Relaxed structures from a DFT study of these cases:
- an O vacancy with added H near the interface of orthorhombic HfO2(100) on amorphous SiO2
- an O vacancy near the interface of orthorhombic HfO2(100) on amorphous SiO2

They can include metastable forms and reference structures, such as a clean host or a free molecule. Learned potentials proposed many of the starting structures, and made any amorphous part.

A periodic cell (HHf50O173Si37, charge -1), relaxed in r2SCAN:
261
Lattice="11.2608 0 0 0.0512 11.2991 0 0 0 25.829" pbc="T T T"
O 9.639 7.981 0.002
O 11.158 10.229 0.031
O 6.707 1.071 0.11
O 2.871 6.018 0.169
O 4.928 7.642 0.226
O 9.27 1.889 0.263
O 0.336 6.769 0.325
O 7.23 8.851 0.27
O 4.867 4.152 0.399
O 2.445 10.923 0.395
Hf 9.066 4.113 0.938
Hf 2.398 1.847 0.952
Hf 1.086 4.96 0.959
Hf 3.54 9.302 1.106
Hf 11.244 8.583 1.191
Hf 5.875 2.791 1.332
Hf 4.614 5.869 1.298
Hf 6.801 10.7 1.256
Hf 10.417 0.618 1.436
Hf 8.191 7.385 1.404
O 8.751 10.706 1.74
O 4.221 1.6 1.78
O 10.857 3.677 1.827
O 6.553 6.189 1.863
O 1.844 8.421 1.889
O 7.663 3.32 2.394
O 2.009 3.397 2.42
O 5.314 10.054 2.4
O 0.943 1.092 2.455
O 8.855 5.587 2.561
O 9.886 7.904 2.553
O 6.461 1.019 2.702
O 3.198 5.568 2.657
O 4.142 7.881 2.651
O 10.988 10.196 2.673
O 0.709 6.101 2.941
O 5.28 4.003 3.007
O 7.475 8.623 2.996
O 3.012 10.671 3.027
O 9.755 1.619 3.107
Hf 4.595 0.517 3.609
Hf 0.254 2.843 3.611
Hf 7.027 5.101 3.636
Hf 2.407 7.3 3.62
Hf 9.233 9.661 3.72
Hf 7.91 1.809 4.013
Hf 3.411 4.06 4.012
Hf 10.256 6.28 4.016
Hf 5.627 8.561 3.971
Hf 1.254 10.838 3.988
O 3.464 1.961 4.449
O 10.277 4.214 4.502
O 5.786 6.493 4.464
O 1.232 8.748 4.495
O 8.044 11.051 4.514
O 0.488 1.292 5.029
O 7.253 3.556 5.033
O 9.514 8.078 5.046
O 5.025 10.319 5.019
O 2.724 5.807 5.108
O 1.651 3.544 5.189
O 8.42 5.807 5.193
O 3.912 8.053 5.245
O 6.127 1.295 5.279
O 10.665 10.339 5.254
O 9.103 2.011 5.749
O 4.636 4.246 5.709
O 0.154 6.509 5.72
O 6.899 8.787 5.686
O 2.428 11.042 5.728
Hf 2.27 1.805 6.274
Hf 9.052 4.072 6.282
Hf 4.538 6.328 6.273
Hf 0.061 8.603 6.274
Hf 6.801 10.858 6.279
Hf 10.305 0.627 6.623
Hf 5.813 2.865 6.648
Hf 8.074 7.402 6.595
Hf 3.608 9.64 6.624
Hf 1.347 5.116 6.651
O 10.881 3.951 7.143
O 6.381 6.202 7.095
O 1.898 8.491 7.121
O 8.629 10.759 7.141
O 4.091 1.717 7.163
O 0.824 1.134 7.622
O 9.857 7.923 7.627
O 5.371 10.195 7.642
O 7.59 3.423 7.686
O 3.135 5.636 7.674
O 8.732 5.663 7.813
O 4.245 7.934 7.846
O 10.991 10.177 7.828
O 6.471 1.144 7.908
O 1.979 3.373 7.863
O 0.754 6.224 8.342
O 7.482 8.51 8.332
O 9.713 1.721 8.392
O 5.221 3.927 8.405
O 3.032 10.76 8.385
Hf 4.689 0.649 8.947
Hf 0.175 2.867 8.923
Hf 6.903 5.203 8.899
Hf 2.49 7.384 8.886
Hf 9.18 9.694 8.877
Hf 10.162 6.379 9.182
Hf 1.196 10.807 9.208
Hf 7.872 1.916 9.304
Hf 3.393 4.025 9.334
Hf 5.657 8.658 9.286
O 1.205 8.724 9.649
O 5.642 6.562 9.672
O 10.222 4.316 9.773
O 3.456 1.954 9.949
O 8.17 11.196 9.878
O 0.526 1.231 10.183
O 2.712 5.801 10.24
O 9.553 8.116 10.211
O 5.094 10.424 10.231
O 7.244 3.71 10.371
O 8.355 5.96 10.38
O 10.638 10.309 10.38
O 6.109 1.454 10.547
O 1.528 3.537 10.477
O 3.846 8.17 10.54
O 6.933 8.889 10.944
O 4.605 4.276 11.043
O 11.268 6.502 11.029
O 9.048 2.184 11.061
O 2.202 10.843 11.138
Hf 4.412 6.385 11.449
Hf 0.134 8.596 11.418
Hf 8.994 4.26 11.464
Hf 2.117 1.644 11.556
Hf 6.679 10.918 11.601
Hf 9.918 0.439 11.684
Hf 8.207 7.555 11.839
Hf 1.193 5.12 11.907
Hf 5.906 3.054 12.079
O 6.353 6.323 12.143
O 1.8 8.292 12.34
Hf 3.32 9.547 12.322
O 10.774 3.848 12.452
O 8.418 10.903 12.481
O 2.939 5.862 12.796
O 3.489 0.928 12.914
O 9.871 8.289 12.855
O 2.134 3.297 12.954
O 8.797 5.815 12.959
O 10.992 10.479 13.005
O 6.116 1.245 13.052
O 5.208 10.327 13.068
Si 11.165 2.384 13.151
O 7.505 3.796 13.176
O 4.603 7.698 13.185
H 9.747 1.715 13.334
O 7.282 8.22 13.548
O 4.661 3.423 13.603
Si 6.087 7.178 13.565
Si 4.825 0.5 13.74
O 0.74 5.806 13.777
Si 10.326 9.379 14.003
Si 7.845 5.136 14.115
Si 3.174 3.484 14.229
O 2.756 9.844 14.231
Si 2.224 6.09 14.306
O 6.503 5.962 14.607
O 0.195 2.605 14.723
O 0.31 8.764 14.821
O 2.885 4.835 15.083
O 9.179 9.655 15.118
O 2.486 7.394 15.204
Si 1.886 8.903 15.197
O 4.833 0.692 15.366
O 2.911 2.331 15.357
O 8.738 4.963 15.453
O 0.433 0.274 15.984
Si 11.214 1.81 16.083
Si 4.132 1.862 16.288
O 9.613 1.754 16.398
O 9.504 7.359 16.394
O 5.085 3.176 16.509
Si 9.194 8.947 16.586
Si 9.44 5.771 16.68
O 1.798 9.474 16.741
O 10.85 5.04 17.014
Si 0.575 10.451 17.158
O 0.686 2.662 17.253
O 7.534 3.071 17.27
O 7.76 9.132 17.376
O 10.413 9.668 17.401
Si 8.791 2.189 17.712
Si 6.077 3.571 17.716
O 3.685 1.431 17.806
Si 11.147 3.817 18.051
O 6.134 5.141 18.145
O 8.67 5.576 18.08
O 0.811 0.011 18.509
O 8.248 0.888 18.496
O 9.797 3.089 18.622
Si 7.073 8.909 18.849
O 5.608 2.714 19.011
Si 7.377 5.81 18.982
O 5.457 9.03 19.139
Si 4.262 1.857 19.277
O 0.743 4.32 19.303
O 7.339 7.384 19.277
O 1.311 6.891 19.672
O 7.764 9.982 19.845
Si 8.456 0.113 19.892
Si 0.339 10.927 19.984
O 4.669 0.526 20.078
O 0.562 9.347 20.072
O 10.052 11.214 20.191
O 3.33 2.686 20.341
O 7.518 5.085 20.416
Si 1.199 5.425 20.352
O 3.096 8.737 20.404
Si 1.57 8.22 20.563
Si 4.705 8.784 20.575
O 2.661 5.11 20.933
O 1.046 0.463 21.119
O 7.915 1.029 21.09
O 5.118 4.379 21.163
O 5.197 7.433 21.323
Si 3.611 3.911 21.401
O 0.2 5.505 21.632
Si 4.7 0.188 21.666
Si 6.611 4.653 21.678
O 5.112 9.924 21.659
O 1.097 7.916 22.088
O 7.244 3.31 22.286
O 3.295 0.426 22.369
Si 7.242 1.709 22.359
O 5.75 1.107 22.478
Si 1.726 0.673 22.551
O 6.507 5.796 22.824
Si 0.463 6.597 22.81
Si 5.457 7.032 22.875
O 3.433 3.661 23.001
O 1.433 2.154 23.135
O 4.076 6.689 23.626
O 8.09 1.387 23.712
O 10.36 6.754 23.655
O 6.153 8.238 23.729
O 1.248 10.896 23.653
O 1.615 6.183 23.85
Si 2.556 2.861 24.116
Si 2.815 6.952 24.648
O 3.341 1.744 24.957
O 2.64 8.481 25.142
Si 7.906 1.909 25.214
Si 10.143 6.432 25.248
Si 5.853 8.683 25.236
Si 1.146 11.072 25.24
O 1.894 3.586 25.47
O 10.637 4.783 25.497
O 7.419 3.411 25.576
O 5.179 10.106 25.62
O 0.589 1.243 25.754
O 8.595 5.888 25.791

A periodic cell (HHf50O173Si37, charge +1), relaxed in r2SCAN:
261
Lattice="11.2608 0 0 0.0512 11.2991 0 0 0 25.829" pbc="T T T"
O 11.142 10.248 0.025
O 6.695 1.097 0.115
O 2.844 6.034 0.152
O 4.914 7.672 0.214
O 9.263 1.921 0.296
O 0.319 6.777 0.305
O 7.221 8.864 0.263
O 4.847 4.159 0.395
O 2.431 10.935 0.38
Hf 2.395 1.857 0.929
Hf 9.062 4.126 0.931
Hf 1.073 4.969 0.926
Hf 3.532 9.311 1.063
Hf 11.236 8.592 1.163
Hf 6.796 10.713 1.229
Hf 5.872 2.808 1.32
Hf 4.603 5.891 1.258
Hf 10.419 0.627 1.421
Hf 8.184 7.399 1.385
O 8.747 10.718 1.733
O 4.218 1.614 1.765
O 10.853 3.707 1.832
O 6.539 6.202 1.854
O 1.837 8.439 1.872
O 0.942 1.11 2.443
O 7.662 3.338 2.393
O 2.01 3.416 2.415
O 5.313 10.075 2.38
O 9.882 7.92 2.532
O 3.214 5.589 2.64
O 8.848 5.605 2.566
O 4.14 7.906 2.637
O 6.464 1.035 2.693
O 10.99 10.207 2.664
O 0.712 6.128 2.935
O 5.285 4.003 3.016
O 7.474 8.637 2.99
O 3.012 10.691 3.016
O 9.763 1.635 3.106
Hf 4.593 0.535 3.574
Hf 0.259 2.86 3.59
Hf 7.021 5.117 3.613
Hf 2.401 7.318 3.584
Hf 9.227 9.679 3.686
Hf 5.622 8.582 3.936
Hf 7.916 1.827 3.982
Hf 3.414 4.08 3.983
Hf 10.256 6.302 3.992
Hf 1.257 10.856 3.959
O 3.466 1.978 4.435
O 10.292 4.238 4.507
O 5.798 6.517 4.463
O 1.239 8.766 4.488
O 8.052 11.073 4.501
O 0.497 1.308 5.017
O 7.267 3.576 5.027
O 9.521 8.099 5.025
O 5.035 10.341 4.999
O 2.727 5.827 5.082
O 1.657 3.564 5.194
O 8.419 5.83 5.196
O 3.922 8.073 5.239
O 10.671 10.358 5.248
O 6.134 1.319 5.264
O 9.113 2.034 5.746
O 4.646 4.271 5.704
O 0.153 6.534 5.723
O 6.904 8.816 5.675
O 2.44 11.064 5.716
Hf 2.298 1.82 6.235
Hf 9.062 4.09 6.248
Hf 4.549 6.342 6.234
Hf 0.067 8.625 6.239
Hf 6.813 10.883 6.244
Hf 10.32 0.644 6.58
Hf 5.844 2.885 6.605
Hf 1.36 5.144 6.618
Hf 8.067 7.435 6.553
Hf 3.634 9.666 6.583
O 6.382 6.236 7.111
O 1.91 8.516 7.102
O 8.64 10.79 7.112
O 4.104 1.775 7.152
O 10.874 3.995 7.169
O 0.839 1.164 7.601
O 3.137 5.679 7.632
O 9.846 7.965 7.593
O 5.388 10.223 7.623
O 7.612 3.455 7.685
O 8.739 5.682 7.818
O 10.988 10.217 7.849
O 6.48 1.194 7.889
O 1.979 3.413 7.866
O 4.266 7.977 7.859
O 7.479 8.535 8.335
O 9.732 1.761 8.396
O 5.275 3.961 8.407
O 0.766 6.275 8.352
O 3.049 10.777 8.359
Hf 2.509 7.429 8.812
Hf 4.71 0.641 8.92
Hf 0.193 2.875 8.871
Hf 6.91 5.241 8.878
Hf 9.147 9.764 8.864
Hf 10.136 6.467 9.097
Hf 1.218 10.859 9.159
Hf 7.88 1.931 9.268
Hf 3.474 3.928 9.271
Hf 5.67 8.701 9.289
O 1.229 8.778 9.615
O 5.636 6.586 9.719
O 8.059 11.202 9.778
O 3.485 1.935 9.87
O 10.476 4.436 9.898
O 0.53 1.268 10.156
O 2.741 5.784 10.163
O 9.533 8.175 10.165
O 5.122 10.451 10.239
O 7.308 3.746 10.371
O 8.406 5.98 10.373
O 1.641 3.46 10.508
O 10.656 10.401 10.46
O 6.168 1.502 10.567
O 3.833 8.168 10.611
O 11.228 6.634 10.991
O 6.957 8.918 10.968
O 9.181 2.293 11.052
O 4.602 4.274 11.068
O 2.248 10.868 11.108
Hf 0.121 8.638 11.312
Hf 1.177 5.166 11.401
Hf 4.41 6.356 11.449
Hf 9.047 4.317 11.457
Hf 6.793 10.961 11.616
Hf 10.219 0.691 11.665
Hf 2.086 1.579 11.661
Hf 8.185 7.583 11.823
Hf 5.982 3.035 12.028
O 6.366 6.286 12.13
Hf 3.311 9.572 12.297
O 1.704 8.411 12.358
O 8.558 11.143 12.386
O 10.924 4.11 12.506
O 2.501 5.893 12.754
O 9.819 8.562 12.764
O 3.428 0.879 13.027
O 8.849 5.861 12.979
O 6.096 1.228 13.05
O 5.2 10.294 13.069
O 7.603 3.788 13.153
O 1.976 3.259 13.297
O 4.544 7.469 13.271
O 10.817 10.835 13.447
O 4.658 3.316 13.514
O 7.239 8.177 13.546
Si 6.088 7.082 13.585
Si 4.827 0.459 13.76
Si 0.452 3.724 13.864
H 0.337 11.176 13.915
Si 7.92 5.115 14.125
Si 10.163 9.429 14.091
O 2.71 9.791 14.238
Si 3.329 3.456 14.346
Si 2.212 5.957 14.396
O 0.76 5.175 14.541
O 6.554 5.884 14.615
O 11.019 2.585 14.709
O 0.206 8.79 14.773
O 3.28 4.926 15.015
O 2.27 7.325 15.186
Si 1.791 8.875 15.175
O 9.007 9.586 15.186
O 4.824 0.663 15.388
O 2.935 2.374 15.482
O 8.829 4.948 15.452
O 0.401 0.287 15.933
Si 11.05 1.775 16.114
Si 4.164 1.799 16.372
O 9.504 1.587 16.52
O 5.107 3.124 16.542
O 9.49 7.346 16.462
Si 9.117 8.917 16.673
O 1.712 9.456 16.708
Si 9.417 5.758 16.753
O 10.816 5.041 17.137
Si 0.524 10.463 17.146
O 0.597 2.668 17.189
O 7.532 3.087 17.324
O 10.355 9.703 17.383
O 7.706 9.091 17.471
Si 8.713 2.133 17.819
Si 6.065 3.56 17.772
O 3.714 1.359 17.87
Si 11.104 3.772 18.114
O 8.589 5.549 18.101
O 6.076 5.128 18.197
O 0.763 0.054 18.467
O 8.106 0.87 18.601
O 9.773 3.018 18.681
Si 7.024 8.868 18.948
Si 7.324 5.779 19.046
O 5.609 2.688 19.052
O 5.412 9.003 19.192
Si 4.282 1.816 19.346
O 0.749 4.217 19.345
O 7.301 7.345 19.365
O 1.236 6.831 19.644
O 0.571 9.334 19.946
O 7.731 9.928 19.942
Si 0.32 10.913 19.95
Si 8.414 0.063 19.965
O 10.03 11.177 20.148
O 4.724 0.505 20.152
O 3.319 2.656 20.363
Si 1.175 5.376 20.359
O 3.047 8.646 20.403
O 7.506 5.016 20.453
Si 1.504 8.177 20.513
Si 4.644 8.727 20.615
O 2.654 5.103 20.915
O 1.034 0.425 21.096
O 7.937 0.971 21.183
O 5.101 4.362 21.171
O 5.178 7.38 21.337
Si 3.592 3.904 21.402
O 0.182 5.458 21.641
Si 4.688 0.139 21.735
Si 6.586 4.604 21.717
O 5.008 9.858 21.72
O 0.973 7.922 22.026
O 7.179 3.248 22.332
O 3.271 0.452 22.379
Si 7.23 1.651 22.427
Si 1.697 0.67 22.533
O 5.766 0.993 22.579
Si 0.411 6.593 22.784
O 6.491 5.754 22.855
Si 5.453 6.999 22.889
O 3.402 3.671 23.001
O 1.397 2.153 23.113
O 4.068 6.683 23.644
O 10.313 6.739 23.637
O 1.22 10.897 23.639
O 6.164 8.212 23.723
O 8.124 1.372 23.756
O 1.587 6.229 23.817
Si 2.519 2.859 24.095
Si 2.79 6.968 24.628
O 3.312 1.748 24.939
O 2.623 8.497 25.127
Si 7.908 1.927 25.233
Si 10.121 6.438 25.23
Si 5.852 8.696 25.213
Si 1.132 11.084 25.223
O 1.87 3.592 25.453
O 10.621 4.788 25.485
O 7.412 3.43 25.58
O 5.181 10.123 25.589
O 0.577 1.255 25.744
O 8.58 5.897 25.792
O 9.626 7.992 25.812

A periodic cell (HHf50O173Si37, net moment 1 μB), relaxed in r2SCAN:
261
Lattice="11.2608 0 0 0.0512 11.2991 0 0 0 25.829" pbc="T T T"
O 9.64 7.99 0.008
O 11.16 10.24 0.033
O 6.709 1.08 0.12
O 2.871 6.024 0.18
O 4.932 7.647 0.219
O 9.271 1.904 0.282
O 0.331 6.772 0.338
O 7.232 8.852 0.267
O 4.861 4.15 0.416
O 2.447 10.927 0.396
Hf 2.407 1.852 0.947
Hf 9.071 4.12 0.942
Hf 1.086 4.961 0.948
Hf 3.543 9.298 1.086
Hf 11.248 8.592 1.188
Hf 6.804 10.7 1.248
Hf 5.882 2.794 1.341
Hf 4.619 5.878 1.293
Hf 10.424 0.624 1.436
Hf 8.195 7.392 1.403
O 8.756 10.71 1.744
O 4.226 1.601 1.784
O 10.862 3.686 1.837
O 6.557 6.191 1.87
O 1.848 8.427 1.891
O 7.673 3.325 2.408
O 2.018 3.405 2.426
O 5.317 10.062 2.396
O 0.949 1.1 2.462
O 8.861 5.592 2.568
O 4.15 7.888 2.643
O 9.893 7.91 2.554
O 6.47 1.021 2.709
O 3.223 5.575 2.671
O 10.997 10.201 2.674
O 5.293 3.991 3.029
O 0.723 6.105 2.951
O 7.48 8.631 2.997
O 3.016 10.677 3.038
O 9.766 1.621 3.12
Hf 4.598 0.521 3.601
Hf 0.265 2.848 3.609
Hf 7.033 5.102 3.635
Hf 2.414 7.305 3.61
Hf 9.24 9.668 3.71
Hf 7.918 1.813 4.011
Hf 3.418 4.062 4.012
Hf 10.265 6.285 4.009
Hf 5.63 8.567 3.958
Hf 1.258 10.847 3.984
O 3.469 1.96 4.46
O 10.29 4.218 4.514
O 5.794 6.499 4.471
O 1.237 8.753 4.497
O 8.053 11.055 4.521
O 0.497 1.3 5.046
O 7.267 3.561 5.045
O 9.523 8.084 5.045
O 5.034 10.322 5.017
O 2.729 5.812 5.116
O 1.662 3.546 5.203
O 8.428 5.812 5.195
O 3.917 8.057 5.237
O 6.138 1.298 5.287
O 10.664 10.35 5.254
O 4.647 4.25 5.716
O 0.154 6.509 5.729
O 6.908 8.793 5.686
O 2.429 11.046 5.737
O 9.111 2.014 5.765
Hf 2.283 1.806 6.272
Hf 9.067 4.076 6.276
Hf 4.548 6.332 6.26
Hf 0.069 8.608 6.256
Hf 6.817 10.858 6.264
Hf 10.32 0.636 6.62
Hf 5.83 2.873 6.638
Hf 1.35 5.12 6.646
Hf 8.081 7.404 6.578
Hf 3.618 9.641 6.606
O 6.391 6.208 7.098
O 1.907 8.491 7.113
O 4.107 1.722 7.167
O 10.891 3.947 7.164
O 8.636 10.78 7.159
O 9.86 7.934 7.626
O 5.381 10.199 7.637
O 0.834 1.14 7.652
O 7.607 3.425 7.696
O 3.145 5.636 7.68
O 8.744 5.665 7.811
O 4.255 7.939 7.838
O 11.005 10.177 7.811
O 6.497 1.139 7.919
O 1.988 3.374 7.882
O 0.76 6.232 8.345
O 7.492 8.52 8.331
O 9.735 1.727 8.43
O 5.24 3.933 8.402
O 3.042 10.761 8.378
Hf 4.718 0.627 8.912
Hf 0.188 2.874 8.938
Hf 6.914 5.207 8.886
Hf 2.491 7.407 8.867
Hf 9.196 9.692 8.855
Hf 10.161 6.397 9.167
Hf 1.199 10.817 9.187
Hf 7.878 1.932 9.306
Hf 3.409 4.058 9.3
Hf 5.668 8.654 9.275
O 1.209 8.744 9.64
O 5.649 6.562 9.67
O 10.262 4.328 9.804
O 3.505 1.947 9.934
O 8.237 11.214 9.949
O 0.546 1.247 10.249
O 2.708 5.821 10.23
O 9.554 8.13 10.21
O 5.108 10.422 10.229
O 10.652 10.326 10.344
O 7.246 3.715 10.375
O 8.367 5.957 10.375
O 1.603 3.534 10.518
O 3.858 8.17 10.528
O 6.124 1.451 10.556
O 6.942 8.896 10.948
O 4.608 4.279 11.024
O 11.262 6.542 11.009
O 9.029 2.195 11.099
O 2.244 10.835 11.105
Hf 4.418 6.379 11.433
Hf 0.133 8.632 11.413
Hf 2.235 1.592 11.471
Hf 8.991 4.257 11.466
Hf 9.818 0.397 11.631
Hf 6.661 10.914 11.613
Hf 1.19 5.187 11.823
Hf 8.206 7.547 11.834
Hf 5.887 3.048 12.068
O 6.352 6.317 12.136
O 1.812 8.262 12.301
Hf 3.343 9.508 12.302
O 10.822 3.848 12.41
O 8.385 10.918 12.551
O 2.955 5.777 12.787
O 9.864 8.278 12.844
O 3.481 0.906 12.921
O 10.983 10.453 12.934
O 8.79 5.79 12.956
O 6.091 1.251 13.062
O 1.9 3.165 13.098
O 5.211 10.319 13.072
H 10.209 1.617 13.171
O 7.467 3.788 13.182
O 4.594 7.687 13.164
Si 0.181 2.589 13.251
O 4.508 3.368 13.527
O 7.277 8.209 13.545
Si 6.081 7.171 13.558
O 0.731 5.807 13.714
Si 4.818 0.485 13.756
Si 10.326 9.376 13.984
Si 7.827 5.127 14.116
O 2.77 9.819 14.198
Si 3.096 3.424 14.288
Si 2.208 6.058 14.277
O 6.479 5.952 14.599
O 0.097 2.66 14.839
O 0.326 8.762 14.773
O 2.798 4.79 15.096
O 9.198 9.656 15.113
O 2.488 7.364 15.159
Si 1.897 8.879 15.162
O 4.816 0.676 15.377
O 2.858 2.271 15.406
O 8.727 4.959 15.443
O 0.433 0.271 15.995
Si 11.155 1.78 16.164
Si 4.111 1.827 16.319
O 9.514 7.352 16.37
O 9.561 1.676 16.466
O 5.028 3.175 16.49
Si 9.209 8.94 16.584
Si 9.426 5.768 16.675
O 1.822 9.449 16.698
O 10.821 5.01 17.017
O 7.484 3.087 17.214
Si 0.61 10.422 17.151
O 0.62 2.618 17.343
O 7.781 9.129 17.381
O 10.446 9.644 17.389
Si 8.706 2.192 17.735
Si 6.035 3.592 17.687
O 3.688 1.396 17.832
Si 11.079 3.808 18.093
O 6.101 5.164 18.106
O 8.638 5.591 18.061
O 8.09 0.937 18.538
O 0.958 11.236 18.508
O 9.706 3.105 18.637
Si 7.073 8.913 18.853
O 5.581 2.751 18.992
Si 7.343 5.815 18.964
O 5.457 9.054 19.142
Si 4.266 1.86 19.294
O 0.671 4.329 19.335
O 7.31 7.384 19.276
O 1.279 6.903 19.684
Si 8.432 0.123 19.887
O 7.786 9.969 19.853
Si 0.339 10.928 19.967
O 10.058 11.291 20.025
O 4.722 0.551 20.101
O 0.502 9.347 20.141
O 3.31 2.677 20.342
O 7.484 5.068 20.385
Si 1.167 5.435 20.364
O 3.072 8.759 20.376
Si 1.551 8.23 20.577
Si 4.683 8.795 20.567
O 2.636 5.104 20.919
O 1.004 0.475 21.124
O 7.951 0.977 21.151
O 5.094 4.376 21.155
O 5.163 7.437 21.314
Si 3.588 3.911 21.394
Si 4.703 0.192 21.684
Si 6.591 4.642 21.659
O 0.184 5.514 21.655
O 5.082 9.921 21.668
O 1.134 7.908 22.114
O 3.281 0.451 22.347
O 7.227 3.297 22.262
Si 7.246 1.698 22.378
Si 1.71 0.681 22.543
O 5.759 1.085 22.517
O 6.495 5.794 22.799
Si 0.467 6.601 22.827
Si 5.447 7.03 22.86
O 3.417 3.667 22.997
O 1.416 2.158 23.139
O 4.073 6.686 23.629
O 8.103 1.41 23.731
O 10.362 6.774 23.667
O 6.153 8.231 23.718
O 1.252 10.901 23.652
O 1.608 6.169 23.873
Si 2.546 2.863 24.11
Si 2.815 6.948 24.649
O 3.336 1.749 24.953
O 2.638 8.478 25.144
Si 7.909 1.922 25.229
Si 5.859 8.684 25.223
Si 1.15 11.079 25.237
Si 10.142 6.441 25.252
O 1.893 3.589 25.471
O 10.635 4.787 25.499
O 7.417 3.422 25.595
O 5.185 10.108 25.611
O 0.593 1.249 25.761
O 8.596 5.895 25.798
